cubic Ta (Im-3m), free-standing (111) nanofilm (thickness 0.48 nm), 5-layer slab at 300 K, current in the [10-1] direction / RPBE on rescaled r2SCAN geometries (remark: not checked against measurements; functionals differ widely on its moments) / ballistic conductance per unit width G/W 4.62 G₀/nm / Sharvin conductance per unit area 0.743 ×10¹⁵ S/m² / (G_bal/A)/(G_bal/A)_bulk 0.441 / σ/σ_bulk in the constant relaxation time approximation with τ = τ_bulk 0.253
cubic N1 Ti1 (Fm-3m), free-standing (110) nanofilm (thickness 0.75 nm), 5-layer slab at 300 K, current in the [1-10] direction / PBEsol on rescaled r2SCAN geometries (remark: not checked against measurements) / ballistic conductance per unit width G/W 8.50 G₀/nm / Sharvin conductance per unit area 0.885 ×10¹⁵ S/m² / (G_bal/A)/(G_bal/A)_bulk 0.698 / σ/σ_bulk in the constant relaxation time approximation with τ = τ_bulk 0.454
tetragonal Mo1 Si2 (I4/mmm), free-standing (101) nanofilm (thickness 0.59 nm), 6 atomic planes, both sides ending in Si 0.99 Å above the adjacent Mo plane as cut, ordered H overlayer adsorbed on the upper side at 7.4 atoms nm⁻², current in the [1-1-1] direction at 300 K / PBEsol on rescaled r2SCAN geometries (remark: not checked against measurements) / ballistic conductance per unit width G/W 2.92 G₀/nm / Sharvin conductance per unit area 0.383 ×10¹⁵ S/m² / (G_bal/A)/(G_bal/A)_bulk 2.46 / σ/σ_bulk in the constant relaxation time approximation with τ = τ_bulk 1.26 / ballistic conductance ratio G/G_clean (same crystallographic direction) 0.646
cubic Rh (Fm-3m), free-standing (100) nanofilm (thickness 0.76 nm), 4 atomic layers thick, top surface covered by an ordered hydrogen overlayer at 6.9 atoms nm⁻², T = 300 K, current ∥ [011] / r²SCAN (remark: not checked against measurements; magnetic here, unlike the bulk, perhaps spuriously; functionals differ widely on its moments) / ballistic electrical conductance per unit width with a rigid -0.2 eV shift of the Fermi level 15.2 G₀/nm / ballistic electrical conductance per unit width with a rigid -0.1 eV shift of the Fermi level 14.3 G₀/nm / ballistic electrical conductance per unit width with a rigid +0.1 eV shift of the Fermi level 13.9 G₀/nm / ballistic electrical conductance per unit width with a rigid +0.2 eV shift of the Fermi level 14.2 G₀/nm
PtAl (P213), free-standing 1.69 nm thick (111) film, 24 atomic layers, unlike faces with the top one Pt-terminated and cut 0.87 Å above the next Al layer, 300 K, current along [10-1] / PBEsol on rescaled r2SCAN geometries (remark: not checked against measurements) / ballistic conductance per unit width G/W 4.18 G₀/nm / Sharvin conductance per unit area 0.192 ×10¹⁵ S/m² / (G_bal/A)/(G_bal/A)_bulk 0.949 / σ/σ_bulk in the constant relaxation time approximation with τ = τ_bulk 0.486
cubic Co1 Si2 (Fm-3m), free-standing (111) nanofilm (thickness 1.84 nm), 18 atomic planes, both sides ending in Si 0.77 Å above the adjacent Co plane as cut, ordered F overlayer adsorbed on the upper side at 8.2 atoms nm⁻², current in the [10-1] direction at 300 K / PBEsol on rescaled r2SCAN geometries (remark: not checked against measurements; partly reconstructed from the ideal cut) / ballistic electrical conductance per unit width with a rigid -0.2 eV shift of the Fermi level 17.6 G₀/nm / ballistic electrical conductance per unit width with a rigid -0.1 eV shift of the Fermi level 17.0 G₀/nm / ballistic electrical conductance per unit width with a rigid +0.1 eV shift of the Fermi level 15.6 G₀/nm / ballistic electrical conductance per unit width with a rigid +0.2 eV shift of the Fermi level 14.3 G₀/nm
cubic Al1 Rh1 (Pm-3m), free-standing (110) nanofilm (thickness 1.05 nm), 5 atomic layers thick, top surface covered by an ordered oxygen overlayer at 8 atoms nm⁻², T = 300 K, current ∥ [001] / RPBE on rescaled r2SCAN geometries (remark: not checked against measurements) / ballistic electrical conductance per unit width with a rigid -0.2 eV shift of the Fermi level 8.67 G₀/nm / ballistic electrical conductance per unit width with a rigid -0.1 eV shift of the Fermi level 9.03 G₀/nm / ballistic electrical conductance per unit width with a rigid +0.1 eV shift of the Fermi level 8.24 G₀/nm / ballistic electrical conductance per unit width with a rigid +0.2 eV shift of the Fermi level 8.35 G₀/nm
orthorhombic Ni1 Si1 (Pnma), free-standing (010) nanofilm (thickness 3 nm), 18-layer slab at 300 K, current in the [001] direction / PBEsol on rescaled r2SCAN geometries (remark: not checked against measurements) / ballistic conductance per unit width G/W 16.4 G₀/nm / Sharvin conductance per unit area 0.424 ×10¹⁵ S/m² / (G_bal/A)/(G_bal/A)_bulk 0.830 / σ/σ_bulk in the constant relaxation time approximation with τ = τ_bulk 0.596
cubic W (Im-3m), free-standing (110) nanofilm (thickness 4.04 nm), 18-layer slab at 300 K, current in the [001] direction / RPBE on rescaled r2SCAN geometries (remark: not checked against measurements) / ballistic electrical conductance per unit width with a rigid -0.2 eV shift of the Fermi level 47.3 G₀/nm / ballistic electrical conductance per unit width with a rigid -0.1 eV shift of the Fermi level 47.5 G₀/nm / ballistic electrical conductance per unit width with a rigid +0.1 eV shift of the Fermi level 53.1 G₀/nm / ballistic electrical conductance per unit width with a rigid +0.2 eV shift of the Fermi level 58.5 G₀/nm
cubic Al1 Ni1 (Pm-3m), free-standing (110) nanofilm (thickness 1.21 nm), 6 atomic layers thick, top surface covered by an ordered hydrogen overlayer at 8.6 atoms nm⁻², T = 300 K, current ∥ [1-10] / PBEsol on rescaled r2SCAN geometries (remark: not checked against measurements) / ballistic conductance per unit width G/W 11.7 G₀/nm / Sharvin conductance per unit area 0.744 ×10¹⁵ S/m² / (G_bal/A)/(G_bal/A)_bulk 0.721 / σ/σ_bulk in the constant relaxation time approximation with τ = τ_bulk 0.579 / ballistic conductance ratio G/G_clean (same crystallographic direction) 0.836
Al (Fm-3m), free-standing 1.38 nm thick (111) film, 6 atomic layers, 300 K, current along [10-1] / PBEsol on rescaled r2SCAN geometries (remark: not checked against measurements) / ballistic conductance per unit width G/W 24.6 G₀/nm / Sharvin conductance per unit area 1.37 ×10¹⁵ S/m² / (G_bal/A)/(G_bal/A)_bulk 0.941 / σ/σ_bulk in the constant relaxation time approximation with τ = τ_bulk 0.785
cubic Al1 Ru1 (Pm-3m), free-standing (100) nanofilm (thickness 0.75 nm), thickness 5 atomic layers, two Al-terminated surfaces, plus an ordered top-side N adlayer, areal density 5.6 at./nm², T = 300 K, I ∥ [010] / PBEsol on rescaled r2SCAN geometries (remark: not checked against measurements) / ballistic conductance per unit width G/W 6.72 G₀/nm / Sharvin conductance per unit area 0.700 ×10¹⁵ S/m² / (G_bal/A)/(G_bal/A)_bulk 0.547 / σ/σ_bulk in the constant relaxation time approximation with τ = τ_bulk 0.537 / ballistic conductance ratio G/G_clean (same crystallographic direction) 1.37
orthorhombic Ni2 Si1 (Pnma), free-standing (100) nanofilm (thickness 0.49 nm), 12-layer slab, Ni-terminated on both sides, outermost Ni–Ni interlayer spacing 0.63 Å before relaxation, transport along [001] at 300 K / r²SCAN (remark: not checked against measurements) / ballistic electrical conductance per unit width with a rigid -0.2 eV shift of the Fermi level 4.95 G₀/nm / ballistic electrical conductance per unit width with a rigid -0.1 eV shift of the Fermi level 4.45 G₀/nm / ballistic electrical conductance per unit width with a rigid +0.1 eV shift of the Fermi level 4.43 G₀/nm / ballistic electrical conductance per unit width with a rigid +0.2 eV shift of the Fermi level 4.27 G₀/nm
MoP (P-6m2), free-standing 0.48 nm thick (0001) film, 3 atomic layers, both faces P-terminated, 300 K, current along [1-100] / RPBE on rescaled r2SCAN geometries (remark: not checked against measurements; a lower magnetic state may have been missed) / ballistic conductance per unit width G/W 7.67 G₀/nm / Sharvin conductance per unit area 1.24 ×10¹⁵ S/m² / (G_bal/A)/(G_bal/A)_bulk 2.07 / σ/σ_bulk in the constant relaxation time approximation with τ = τ_bulk 1.23
cubic Rh1 Si1 (P213), free-standing (111) nanofilm (thickness 0.81 nm), 12-atomic-layer slab, asymmetrically terminated, top ending in Rh and truncated 0.81 Å above the next Si layer, 300 K, J ∥ [1-21] / PBEsol on rescaled r2SCAN geometries (remark: not checked against measurements; very sensitive to the Fermi level) / ballistic electrical conductance per unit width with a rigid -0.2 eV shift of the Fermi level 2.76 G₀/nm / ballistic electrical conductance per unit width with a rigid -0.1 eV shift of the Fermi level 3.81 G₀/nm / ballistic electrical conductance per unit width with a rigid +0.1 eV shift of the Fermi level 1.13 G₀/nm / ballistic electrical conductance per unit width with a rigid +0.2 eV shift of the Fermi level 0.110 G₀/nm
cubic Cu (Fm-3m), free-standing (111) nanofilm (thickness 0.83 nm), 4-layer slab at 300 K, current in the [1-21] direction / RPBE on rescaled r2SCAN geometries (remark: not checked against measurements) / ballistic conductance per unit width G/W 11.8 G₀/nm / Sharvin conductance per unit area 1.08 ×10¹⁵ S/m² / (G_bal/A)/(G_bal/A)_bulk 1.00 / σ/σ_bulk in the constant relaxation time approximation with τ = τ_bulk 0.982
Ru (P63/mmc), free-standing 2.35 nm thick (10-10) film, 20 atomic layers, both faces Ru-terminated and cut 0.78 Å above the next layer, 300 K, current along [1-210] / RPBE on rescaled r2SCAN geometries (remark: not checked against measurements; functionals differ widely on its moments) / ballistic electrical conductance per unit width with a rigid -0.2 eV shift of the Fermi level 38.2 G₀/nm / ballistic electrical conductance per unit width with a rigid -0.1 eV shift of the Fermi level 37.7 G₀/nm / ballistic electrical conductance per unit width with a rigid +0.1 eV shift of the Fermi level 37.1 G₀/nm / ballistic electrical conductance per unit width with a rigid +0.2 eV shift of the Fermi level 39.6 G₀/nm
cubic Ru1 Si1 (Pm-3m), free-standing (111) nanofilm (thickness 1.77 nm), 21 atomic layers, Si-terminated on both sides, T = 300 K, transport along [10-1] / RPBE on rescaled r2SCAN geometries (remark: not checked against measurements) / ballistic electrical conductance per unit width with a rigid -0.2 eV shift of the Fermi level 12.0 G₀/nm / ballistic electrical conductance per unit width with a rigid -0.1 eV shift of the Fermi level 11.1 G₀/nm / ballistic electrical conductance per unit width with a rigid +0.1 eV shift of the Fermi level 9.58 G₀/nm / ballistic electrical conductance per unit width with a rigid +0.2 eV shift of the Fermi level 7.86 G₀/nm
NiSi2 (Fm-3m), free-standing 1.24 nm thick (111) film, 12 atomic layers, both faces Si-terminated and cut 0.78 Å above the next Ni layer, 300 K, current along [1-21] / RPBE on rescaled r2SCAN geometries (remark: not checked against measurements) / ballistic electrical conductance per unit width with a rigid -0.2 eV shift of the Fermi level 6.71 G₀/nm / ballistic electrical conductance per unit width with a rigid -0.1 eV shift of the Fermi level 7.38 G₀/nm / ballistic electrical conductance per unit width with a rigid +0.1 eV shift of the Fermi level 9.85 G₀/nm / ballistic electrical conductance per unit width with a rigid +0.2 eV shift of the Fermi level 10.0 G₀/nm
cubic Mo (Im-3m), free-standing (110) nanofilm (thickness 1.12 nm), 5-layer slab at 300 K, current in the [1-1-1] direction / RPBE on rescaled r2SCAN geometries (remark: not checked against measurements) / ballistic electrical conductance per unit width with a rigid -0.2 eV shift of the Fermi level 18.5 G₀/nm / ballistic electrical conductance per unit width with a rigid -0.1 eV shift of the Fermi level 18.5 G₀/nm / ballistic electrical conductance per unit width with a rigid +0.1 eV shift of the Fermi level 22.4 G₀/nm / ballistic electrical conductance per unit width with a rigid +0.2 eV shift of the Fermi level 25.1 G₀/nm
cubic Ir (Fm-3m), free-standing (111) nanofilm (thickness 0.44 nm), 2-layer slab at 300 K, current in the [10-1] direction / r²SCAN (remark: not checked against measurements) / ballistic conductance per unit width G/W 12.3 G₀/nm / Sharvin conductance per unit area 2.15 ×10¹⁵ S/m² / (G_bal/A)/(G_bal/A)_bulk 1.07 / σ/σ_bulk in the constant relaxation time approximation with τ = τ_bulk 0.726
WSi2 (I4/mmm), free-standing 0.59 nm thick (101) film, 6 atomic layers, both faces Si-terminated and cut 0.99 Å above the next W layer, 300 K, current along [1-1-1] / PBEsol on rescaled r2SCAN geometries (remark: not checked against measurements) / ballistic conductance per unit width G/W 5.67 G₀/nm / Sharvin conductance per unit area 0.740 ×10¹⁵ S/m² / (G_bal/A)/(G_bal/A)_bulk 4.41 / σ/σ_bulk in the constant relaxation time approximation with τ = τ_bulk 2.08
orthorhombic Si1 Ti1 (Pnma), free-standing (010) nanofilm (thickness 0.54 nm), 3-layer slab at 300 K, current in the [100] direction / r²SCAN (remark: not checked against measurements) / ballistic conductance per unit width G/W 1.40 G₀/nm / Sharvin conductance per unit area 0.199 ×10¹⁵ S/m² / (G_bal/A)/(G_bal/A)_bulk 0.832 / σ/σ_bulk in the constant relaxation time approximation with τ = τ_bulk 0.547
hexagonal Os (P63/mmc), free-standing (11-20) nanofilm (thickness 1.78 nm), 13-layer slab at 300 K, current in the [0001] direction / PBEsol on rescaled r2SCAN geometries (remark: not checked against measurements; the relaxation wasn't fully converged; functionals differ widely on its moments) / ballistic electrical conductance per unit width with a rigid -0.2 eV shift of the Fermi level 21.4 G₀/nm / ballistic electrical conductance per unit width with a rigid -0.1 eV shift of the Fermi level 22.5 G₀/nm / ballistic electrical conductance per unit width with a rigid +0.1 eV shift of the Fermi level 23.3 G₀/nm / ballistic electrical conductance per unit width with a rigid +0.2 eV shift of the Fermi level 22.1 G₀/nm